Computed values

evGW0@r2SCAN run on LaBiO2IBr (Imm2, no. 44) finished: reflectivity at 589 nm = 15.21 %, RI at 589 nm = 2.279, Im(ñ) at 589 nm = 0.000, RI at 193 nm = 2.876, Im(ñ) at 193 nm = 1.401
r2SCAN+rVV10 run on Ba2Ag2Se3 (P-1, no. 2), neutral silver vacancy defect (site 2 of 2), 28-atom supercell, referenced to the pure elements (remark: doubtful: it includes the strain energy of another functional's geometry) finished: E_f = 0.99 eV
HSE run on In2NbVO8 (I-4) finished: theoretical electronic band gap = 3.61 eV
GAM run on In2Sn5(100) (Immm, no. 71), d_slab = 8.5 Å (remark: doubtful: it includes the strain energy of another functional's geometry) finished: surface energy γ = 0.36 J m-2
PET-OMat-S (machine-learned potential) run on Mg5SSe4 (Immm, no. 71) finished: enthalpy of formation = -1.27 eV atom⁻¹
PBEsol+DMFT run on CaCu3O4 (Cmmm, no. 65) finished: largest screened d-shell local moment in the paramagnetic phase = 0.475 μB, largest equal-time local magnetic moment of any d shell = 0.912 μB
LDA+U+SOC run on trigonal LiNbO3, substitutional gallium impurity at the niobium site, 1 out of 8 finished: total magnetization of the cell = 1.999 μB, highest spin magnetic moment among all atomic sites = 0.447 μB, highest atom-resolved orbital moment mL in absolute value = 0.004 μB
r2SCAN+rVV10 run on AuCoO2(11-20) (R-3m, no. 166), d_slab = 4.3 Å finished: highest spin magnetic moment among all atomic sites = 2.645 μB